DFT results

According to hybrid DFT (HSE06), the (110) facet of cubic MnRuCoGa (F-43m, No. 216) (t_film = 4.1 Å) has a density of electronic states g(E) within roughly 0.2 eV on either side of the Fermi level of 0.345 states/eV per atom, a spin polarization near the Fermi level of -5.40 % and a maximum local spin moment of 4.423 μ_B.

At the DFT-PBEsol level, the (110) surface of TaNi2Al (Fm-3m) (10.5 Å film) shows a density of electronic states g(E) within roughly 0.2 eV on either side of the Fermi level of 0.643 states/eV per atom.

At the MS0 level, the (100) surface of AgAuCuSn (P21/m) (10.2 Å film) (remark: doubtful) shows a density of electronic states g(E) within roughly 0.2 eV on either side of the Fermi level of 0.397 states/eV per atom.

According to DFT (LDA), the (100) facet of orthorhombic Co3Ni (Pmmn, No. 59) (t_film = 4.0 Å) has a density of electronic states g(E) within roughly 0.2 eV on either side of the Fermi level of 0.965 states/eV per atom, a spin polarization near the Fermi level of -66.91 % and a maximum local spin moment of 1.801 μ_B.

At the HLE17 level, the (11-20) surface of Sc2AsS (R-3m) (13.1 Å film) shows a density of electronic states g(E) within roughly 0.2 eV on either side of the Fermi level of 0.556 states/eV per atom.

According to hybrid DFT (HSE06), orthorhombic Zr2Ti3N5 (Immm, No. 71) has a density of electronic states g(E) within roughly 0.2 eV on either side of the Fermi level of 0.333 states/eV per atom.

According to DFT (r2SCAN), a (110) thin film of BaCd (t ≈ 9 Å, outermost Ba atoms replaced with Sr) has a density of electronic states g(E) within roughly 0.2 eV on either side of the Fermi level of 0.813 states/eV per atom.

According to hybrid DFT (HSE06), the (010) surface of Zr3CoBi (P21/m) (7.9 Å film) has a density of electronic states g(E) within roughly 0.2 eV on either side of the Fermi level of 0.573 states/eV per atom.

At the DFT-PBEsol level, the (100) facet of tetragonal CaIrSn (P4/nmm, No. 129) (t_film = 6.6 Å) (remark: doubtful) shows a density of electronic states g(E) within roughly 0.2 eV on either side of the Fermi level of 0.522 states/eV per atom.

According to DFT (r2SCAN), the (001) facet of tetragonal VCu2 (I4/mmm, No. 139) (t_film = 11.3 Å) has a density of electronic states g(E) within roughly 0.2 eV on either side of the Fermi level of 1.041 states/eV per atom.

According to HISS, the (110) facet of monoclinic Pt2Ni8Ga (C2/m, No. 12) (t_film = 6.9 Å) has a density of electronic states g(E) within roughly 0.2 eV on either side of the Fermi level of 0.206 states/eV per atom, a spin polarization near the Fermi level of -7.64 % and a maximum local spin moment of 1.000 μ_B.

According to WC, the (100) facet of orthorhombic AuSnSb2 (Cmmm, No. 65) (t_film = 11.8 Å) has a density of electronic states g(E) within roughly 0.2 eV on either side of the Fermi level of 0.526 states/eV per atom.

At the r2SCAN+rVV10 level, a freestanding sheet of trigonal IrNi3Se8 (P-3m1, No. 164) (2 ML) shows a density of electronic states g(E) within roughly 0.2 eV on either side of the Fermi level of 0.346 states/eV per atom.

According to DFT (LDA), the (100) facet of tetragonal ZrTaSi (P4/nmm, No. 129) (t_film = 5.7 Å) has a density of electronic states g(E) within roughly 0.2 eV on either side of the Fermi level of 1.177 states/eV per atom.

At the MVS level, the (001) facet of cubic ZrB12 (Fm-3m, No. 225) (t_film = 3.7 Å) shows a density of electronic states g(E) within roughly 0.2 eV on either side of the Fermi level of 0.428 states/eV per atom.

According to DFT (r2SCAN), tetragonal SrRh2SiGe (P4/nmm, No. 129) (remark: doubtful) has a density of electronic states g(E) within roughly 0.2 eV on either side of the Fermi level of 0.515 states/eV per atom.

At the DFT (r2SCAN) level, the (101) surface of TaRh (P4/mmm) (9.1 Å film) (remark: doubtful: the cells may differ in a second way, such as a distortion that only some of them made, so their differences needn't come from the stated change) shows a density of electronic states g(E) within roughly 0.2 eV on either side of the Fermi level of 0.832 states/eV per atom.

According to hybrid DFT (HSE06), orthorhombic ScAu2Si (Cmcm, No. 63) has a density of electronic states g(E) within roughly 0.2 eV on either side of the Fermi level of 0.278 states/eV per atom.

At the DFT (r2SCAN) level, the (100) facet of tetragonal LaTaGe (P4/nmm, No. 129) (t_film = 10.1 Å) shows a density of electronic states g(E) within roughly 0.2 eV on either side of the Fermi level of 0.910 states/eV per atom.

According to r2SCAN+rVV10, the (010) facet of orthorhombic CoPt5 (Cmmm, No. 65) (t_film = 5.8 Å) has a density of electronic states g(E) within roughly 0.2 eV on either side of the Fermi level of 0.836 states/eV per atom and a maximum local spin moment of 2.378 μ_B.

According to hybrid DFT (HSE06), tetragonal LaRuFeP2 (I-4m2, No. 119) has a density of electronic states g(E) within roughly 0.2 eV on either side of the Fermi level of 0.450 states/eV per atom.

At the HISS level, the (11-20) surface of Pt2NiSi4 (R-3m) (9.4 Å film) shows a density of electronic states g(E) within roughly 0.2 eV on either side of the Fermi level of 0.283 states/eV per atom.

According to r2SCAN+SOC, the (100) facet of tetragonal HfCuSi2 (P4/nmm, No. 129) (t_film = 5.5 Å) has a density of electronic states g(E) within roughly 0.2 eV on either side of the Fermi level of 0.504 states/eV per atom.

At the DFT-PBEsol level, the (110) facet of tetragonal Sc4CoNi3 (P4/mmm, No. 123) (t_film = 8.8 Å) shows a density of electronic states g(E) within roughly 0.2 eV on either side of the Fermi level of 0.675 states/eV per atom and a maximum local spin moment of 0.000 μ_B.